With r2SCAN+rVV10, we obtain for a 6-atom Re cluster on Pt(111) (lowest flat-lying form) (remark: the program warned about an electronic state) a shortest Re-Re distance within the cluster of 2.31 Å, a shortest distance to a surface Pt atom of 2.51 Å, a net Bader charge on the cluster of 2.14 e, a net Hirshfeld spin moment on the cluster of 1.2 μB and an adhesion energy against the free cluster frozen in this shape (positive if bound) of 19.67 eV.
Calculations on 4-atom Re cluster on a free-standing MoS<sub>2</sub> monolayer with 1/16 of the top-layer S atoms removed (most stable structure that is 3D or stands on the surface) with r2SCAN+rVV10 yield a shortest Re-Re distance within the cluster of 2.28 Å, a shortest distance to a surface S atom of 2.35 Å, a net Bader charge on the cluster of 0.95 e, a net Hirshfeld spin moment on the cluster of 0.0 μB and an adhesion energy against the free cluster frozen in this shape (positive if bound) of 9.10 eV.
With r2SCAN+rVV10, we obtain for a 1T-HfS<sub>2</sub>-monolayer-supported Re5 cluster (most stable structure that is 3D or stands on the surface) a shortest Re-Re distance within the cluster of 2.38 Å, a shortest distance to a surface S atom of 2.22 Å, a net Bader charge on the cluster of 1.24 e, a net Hirshfeld spin moment on the cluster of 2.6 μB and an adhesion energy against the free cluster frozen in this shape (positive if bound) of 9.27 eV.
Calculations on Cu(111)-supported Re4 cluster (most stable horizontal arrangement) with r2SCAN+rVV10 yield a shortest Re-Re distance within the cluster of 2.31 Å, a shortest distance to a surface Cu atom of 2.52 Å, a net Bader charge on the cluster of 0.26 e, a net Hirshfeld spin moment on the cluster of 0.0 μB and an adhesion energy against the free cluster frozen in this shape (positive if bound) of 9.89 eV.
With r2SCAN+rVV10, we obtain for Re_4 on β-Si<sub>3</sub>N<sub>4</sub>(10-10) (4.5 NH<sub>2</sub> nm⁻² and 4.5 NH nm⁻²) (most stable structure that is 3D or stands on the surface) (remark: may include a change of the surface itself) a shortest Re-Re distance within the cluster of 2.26 Å, a shortest distance to a surface N atom of 2.21 Å, a net Bader charge on the cluster of -0.04 e, a net Hirshfeld spin moment on the cluster of 1.8 μB and an adhesion energy against the free cluster frozen in this shape (positive if bound) of 4.65 eV.
Calculations on a 3-atom rhenium nucleus on the clean ZrN(100) surface (most stable horizontal arrangement) with r2SCAN+rVV10 yield a shortest Re-Re distance within the cluster of 2.46 Å, a shortest distance to a surface N atom of 1.94 Å, a net Bader charge on the cluster of -1.15 e, a net Hirshfeld spin moment on the cluster of 0.0 μB and an adhesion energy against the free cluster frozen in this shape (positive if bound) of 10.59 eV.
With r2SCAN+rVV10, we obtain for a 4-atom rhenium nucleus on the clean GaN(10-10) surface (most stable horizontal arrangement) a shortest Re-Re distance within the cluster of 2.33 Å, a shortest distance to a surface N atom of 1.88 Å, a net Bader charge on the cluster of 0.71 e, a net Hirshfeld spin moment on the cluster of 0.1 μB and an adhesion energy against the free cluster frozen in this shape (positive if bound) of 9.42 eV.
With GGA-PBEsol, we obtain for a 2-atom Re cluster on bare cubic TaN(100), distorted (lowest flat-lying form) (remark: a soft, vacancy-free slab, unlike the real crystal) a shortest Re-Re distance within the cluster of 2.42 Å, a shortest distance to a surface N atom of 1.92 Å, a net Bader charge on the cluster of -0.41 e, a net Hirshfeld spin moment on the cluster of 0.0 μB and an adhesion energy against the free cluster frozen in this shape (positive if bound) of 8.47 eV.
Calculations on Ag(111)-supported Re5 cluster (most stable structure that is 3D or stands on the surface) with r2SCAN+rVV10 yield a shortest Re-Re distance within the cluster of 2.35 Å, a shortest distance to a surface Ag atom of 2.74 Å, a net Bader charge on the cluster of 0.56 e, a net Hirshfeld spin moment on the cluster of 3.7 μB and an adhesion energy against the free cluster frozen in this shape (positive if bound) of 7.98 eV.